DFT results

| compound | method | remark | result |
|---|---|---|---|
| BaMoO<sub>4</sub> (112)/Ge<sub>4</sub>As<sub>2</sub>Te<sub>7</sub> (0001) | r²SCAN+rVV10 | - | interface separation energy 0.41 J m⁻²; closest atomic contact across the interface 2.82 angstrom; interface dipole (ID) -0.07 eV |
| Cc Cu2SiSe3(010) on P-4m2 InGaSb2(100) [zincblende (110)] | r²SCAN+rVV10 | - | interface separation energy 0.57 J m⁻²; closest atomic contact across the interface 2.55 angstrom; interface dipole (ID) 0.46 eV |
| ZrSiS (001)/PrHg (100) | r²SCAN+rVV10 | - | interface separation energy 1.88 J m⁻²; closest atomic contact across the interface 2.84 angstrom; work function of ZrSiS minus that of PrHg 1.60 eV |
| BaMoO<sub>4</sub> (001)/MoSe<sub>2</sub> (0001) | r²SCAN+rVV10 | - | interface separation energy 0.30 J m⁻²; closest atomic contact across the interface 3.09 angstrom; interface dipole (ID) -0.04 eV |
| P63/mmc ZrNi3(10-10) on P-4m2 InGaP2(100) [zincblende (110)] | r²SCAN+rVV10 | this method failed a lab check: work of separation | interface separation energy 2.81 J m⁻² |
| P31c Ge3N4(10-10) on Fddd InOF(101) | r²SCAN+rVV10 | - | interface separation energy 1.42 J m⁻²; closest atomic contact across the interface 1.80 angstrom; interface dipole (ID) 0.31 eV |
| Nb<sub>5</sub>Te<sub>4</sub> (110)/LaCuOSe (100) | r²SCAN+rVV10 | this method failed a lab check: work of separation | interface separation energy 0.61 J m⁻² |
| InSiTe<sub>3</sub> (0001)/InN (0001)A | r²SCAN+rVV10 | - | interface separation energy 1.40 J m⁻²; closest atomic contact across the interface 1.69 angstrom |
| YP (100)/Ni<sub>3</sub>Se<sub>2</sub> (10-11) | r²SCAN+rVV10 | - | interface separation energy 0.97 J m⁻²; closest atomic contact across the interface 2.22 angstrom; work function of YP minus that of Ni<sub>3</sub>Se<sub>2</sub> -0.61 eV |
| Os (0001) deposited on rutile-structured GeO<sub>2</sub> (110) | r²SCAN+rVV10 | this method failed a lab check: a work of adhesion's change between two substrates | work of interfacial separation per unit area 1.39 J m⁻²; W<sub>ad</sub> (capped at 2γ_metal) 1.39 J m⁻²; equilibrium contact angle 128 deg |
| La<sub>2</sub>BiO<sub>2</sub> (103)/CuAlTe<sub>2</sub> (110) | r²SCAN+rVV10 | this method failed a lab check: work of separation | interface separation energy 0.77 J m⁻² |
| Pm (0001)/InSe (0001) [P6<sub>3</sub>/mmc] | r²SCAN+rVV10 | this method failed a lab check: work of separation | interface separation energy 1.71 J m⁻² |
| Ti (0001)/Cu<sub>2</sub>HgSiSe<sub>4</sub> (010) | r²SCAN+rVV10 | this method failed a lab check: work of separation | interface separation energy 2.87 J m⁻² |
| ZrSi<sub>2</sub> (010)/Gd<sub>3</sub>NbO<sub>7</sub> (010) | r²SCAN+rVV10 | this method failed a lab check: work of separation | interface separation energy 1.50 J m⁻² |
| InGaAs<sub>2</sub> (100) [zincblende (110)]/ferroelectric orthorhombic ZrO<sub>2</sub> (110) | r²SCAN+rVV10 | - | interface separation energy 0.78 J m⁻²; closest atomic contact across the interface 1.83 angstrom; interface dipole (ID) 1.16 eV |
| AlTi<sub>4</sub>N<sub>3</sub> (0001)/ZrC (100) | r²SCAN+rVV10 | - | interface separation energy 3.58 J m⁻²; closest atomic contact across the interface 2.18 angstrom; work function of AlTi<sub>4</sub>N<sub>3</sub> minus that of ZrC 0.72 eV |
| cubic CuI (110)/cubic CdSe (110) | r²SCAN+rVV10 | - | interface separation work (W<sub>sep</sub>) 0.72 J m⁻²; minimum atom–atom separation across the interface 2.36 angstrom; interfacial dipole step Δ<sub>dip</sub> -0.04 eV |
| La<sub>3</sub>TaO<sub>7</sub> (001)/GaP (110) | r²SCAN+rVV10 | - | interface separation energy 1.32 J m⁻²; closest atomic contact across the interface 1.94 angstrom; interface dipole (ID) -2.12 eV |
| Bi<sub>2</sub>O<sub>2</sub>Te (101)/AlP (110) | r²SCAN+rVV10 | - | interface separation energy 0.76 J m⁻²; closest atomic contact across the interface 1.78 angstrom; interface dipole (ID) -1.40 eV |
| In (101) deposited on TaSi<sub>2</sub> (0001) | r²SCAN+rVV10 | - | work of interfacial separation per unit area 2.00 J m⁻²; W<sub>ad</sub> (capped at 2γ_metal) 1.03 J m⁻²; equilibrium contact angle 0 deg; interface spacing 2.37 angstrom |
| Pnma Sb2Se3(100) on R-3m LaCuO2(01-12) | r²SCAN+rVV10 | - | interface separation energy 0.48 J m⁻²; closest atomic contact across the interface 2.88 angstrom; interface dipole (ID) 0.28 eV |
| ZrSi (111)/ZnSnO<sub>3</sub> (11-20) | r²SCAN+rVV10 | this method failed a lab check: work of separation | interface separation energy 2.55 J m⁻² |
| V<sub>3</sub>B<sub>4</sub> (110)/Ag (100) | r²SCAN+rVV10 | - | interface separation energy 2.35 J m⁻²; closest atomic contact across the interface 2.20 angstrom; work function of V<sub>3</sub>B<sub>4</sub> minus that of Ag 0.51 eV |
| Te (10-10)/InGa<sub>3</sub>N<sub>4</sub> (010) [wurtzite (11-20)] | r²SCAN+rVV10 | - | interface separation energy 0.75 J m⁻²; closest atomic contact across the interface 2.23 angstrom; interface dipole (ID) -0.39 eV |